- AgAl$_2$Ni (R3m): PET-OMat-S (machine-learned potential) G$_{VRH}$ 38.83 GPa, Young's modulus E in the Hill approximation 103.6 GPa, elastic modulus C$_{11}$ 147.3 GPa, elastic modulus C$_{12}$ 86.76 GPa, elastic modulus C$_{13}$ 68.72 GPa, elastic modulus C$_{33}$ 196.2 GPa
- InGa4AlP6 (R3): LDA harmonic mean of the directional hole effective masses 0.262 m_0
- CuHg$_3$ (I4/mmm): PBE (remark: doubtful: it includes the strain energy of another functional's geometry) ΔE relative to Pm$\bar{3}$m -3.39 meV atom⁻¹
- ScGa2Al3N6 (Cm): PBE volume per atom 11.6 Å³/atom
- tetragonal perovskite BaO$_3$Ti: HSE06 calculated smallest valence-to-conduction band gap at the same k-point 3.577 eV [expt.: smallest direct gap = 3.05 eV (298 K, optical absorption)]
- Br$_4$KSc (Cmmm), strained +1.5% in shear between [001] and [100]: LDA harmonic mean of the directional hole effective masses 2.015 m_0, strain-induced change in total energy 0.489 meV atom⁻¹, tangential stress 0.324 GPa
- Mn$_3$NPt (P$\bar{4}$m2): HSE06 calculated band gap 0.00 eV
- Ge$_2$Ru$_6$Si (P$\bar{6}$), -1% (0001) biaxial strain: LDA density of states within about 0.2 eV of the Fermi energy 0.814 states/eV per atom, strain-induced change in total energy 3.839 meV atom⁻¹, mean in-plane normal stress in the tension-positive convention -4.486 GPa
- GeN$_8$Si$_4$Sn (Pm), -2% (001) biaxial strain: GFN1-xTB (tight binding) (remark: doubtful) average electron effective mass 1.61 m_0
- ScTa (P4/mmm): PBEsol volume per atom 19.5 Å³/atom
- Ge$_4$Si$_3$ (R3m), -2.4% (0001) biaxial strain: PBE strain-induced change in total energy 15.04 meV atom⁻¹, mean in-plane normal stress in the tension-positive convention -4.693 GPa
- SnPTe3 (P21/c): MACE-MPA-0 (machine-learned potential) lowest optical-branch frequency at the BZ center (negative for an imaginary mode) 23.53 cm-1
- S$_3$Sb$_2$ (C2/m): PBE+D3(BJ) ρ 4.733 g/cm3, average distance from each atom to its closest neighbor 2.514 Å, unit-cell parameter a 14.02 Å, lattice constant b 3.796 Å, lattice constant c 9.005 Å, lattice angle β of the conventional cell 95.66 degrees [expt.: S3Sb2 (Pnma): density = 4.6 g/cm³ (293 K)]
- ordered GaSe$_{0.5}$S$_{0.5}$, ultrathin sheet: LDA (remark: doubtful) E$_{vac}$ − E$_{CBM}$ 3.92 eV
- β-N$_4$Si$_3$ (P6$_3$/m), -2.25% (10$\bar{1}$0) biaxial strain: GFN1-xTB (tight binding) average electron effective mass 1.22 m_0 [expt.: N4Si3 (amorphous): electron mass = 0.5 m_e (film, approximate value)]
- NiSc (Pm$\bar{3}$m), +1.5% (001) biaxial strain: WC average Fermi velocity 5.956 10⁵ m/s